Formula, Space group, Case, Functional, Isotropic ¹⁹F hyperfine coupling a [MHz], Axial ¹⁹F hyperfine coupling b (A∥ = a + 2b) [MHz], Net spin on the atom (in its Voronoi cell) [electrons]
β-Ga2O3, C2/m, "F on O's site next to Li on Ga's site, charge +1, spin 1, on the Ga site with 4 O at a mean 1.84 Å and the O site with 3 Ga at a mean 1.91 Å, about Cs symmetry, nucleus: F with 1 Li at 1.88 Å and 2 Ga at 2.04 Å, part of the defect, 3.02 Å from the atom with the most spin", DD-PBE0 on HSE06 geometries, -0.71, 3.48, 0.002
rutile TiO2, -, "fluorine atom occupying an oxygen lattice site neighboring an aluminum atom occupying a titanium lattice site, charge +1, spin 1/2, about C1 symmetry, nucleus: F with 1 Al at 1.92 Å and 2 Ti at 2.16 to 2.21 Å, part of the defect, 2.78 Å from the atom with the most spin", DD-PBE0 on HSE06 geometries, -7.74, 1.36, -0.001